Simulation summary

r2SCAN on r2SCAN+rVV10 geometries predicts that a free-standing (001) film of 6 cation layers cut from monoclinic (P21/c) Hf0.5Zr0.5O2 (Hf and Zr in alternate planes, with 4 H2O taken up on each face per 27 Å² cell) (remark: not checked against measurements) has a relative energy ΔE taking the bulk m-phase (P21/c) and isolated H2O at 0 K as zero of -246.7 meV per cation and a parent bulk phase energy with the monoclinic (P21/c) bulk set to zero of 0.3 meV per cation.
r2SCAN on r2SCAN+rVV10 geometries predicts that a free-standing (110) film of 8 cation layers cut from monoclinic (P21/c) HfO2 (with 5 H2O taken up on each face per 38 Å² cell) (remark: not checked against measurements) has a relative energy ΔE taking the bulk m-phase (P21/c) and isolated H2O at 0 K as zero of -253.9 meV per cation.